First-principles data

DFT (LDA) predicts that YDy in R-3m, No. 166 has a D_calc of 7.312 g cm⁻³, an average nearest-neighbour interatomic distance of 3.426 angstrom, an a-axis lattice constant of 3.426 angstrom, a c-axis lattice parameter of 16.86 angstrom and a minimum distance from Y to any other atom of 3.426 angstrom.
DFT (PBEsol) gives PbSi3C2Ge2 in P3m1, No. 156 a D_calc of 5.915 g cm⁻³, an average nearest-neighbour interatomic distance of 2.151 angstrom, an a-axis lattice constant of 3.164 angstrom, a c-axis lattice parameter of 14.91 angstrom and a mean distance between the Pb site and its first-shell neighbors of 2.442 angstrom.